compound & space group & system & theory & remark & result \\
\hline
Cd2Mg4S5Se & P3m1 & +1.5% shear strain between [11-20] and [0001] & DFT (PBEsol) & - & harmonic mean of the directional hole effective masses 0.439 m_e; ΔE vs. the undeformed cell 0.248 meV/atom; shear stress σ$_{s}$ 0.227 GPa \\
ordered Cd$_{0.8}$Hg$_{0.2}$O & C2/m & +3.6% biaxial strain in the (001) plane & DFT (PBEsol) & doubtful: the average over energy may be far from the value at the Fermi level itself, and can even change the other way & DOS within ~0.2 eV of E$_{F}$ 0.208 states/eV per atom \\
ordered Ga$_{0.2}$In$_{0.8}$As$_{0.2}$Sb$_{0.8}$ & R3m & +0.5% uniaxial strain along [0001] & DFT (r2SCAN) & - & lattice constant a 4.520 Å; cell parameter along the c axis 55.74 Å; D$_{calc}$ 5.511 g/cm^3; mean nearest-neighbor separation 2.748 Å; shortest In–X distance (X in the first shell) 2.655 Å; distance from indium to the furthest atom in its first coordination sphere 2.836 Å \\
Ti4Si2CN & P-3m1 & - & r2SCAN+D3(BJ)-ATM & - & cell volume per atom 12 Å³/atom \\
TiCaCl$_{5}$ & C2/c & - & hybrid DFT (HSE06) & - & E$_{f}$ -2.1 eV per atom \\
SnNiPt$_{3}$Ag$_{3}$ & Amm2 & - & DFT (PBEsol) & - & cell volume per atom 16 Å³/atom \\
CoCaF$_{5}$ & C2/m & - & AK13 & - & total magnetic moment per atom 0.0 μB per atom \\
Ga$_{2}$ZnMgBa & C2 & - & DFT (r2SCAN) & - & E$_{f}$ -0.4 eV per atom \\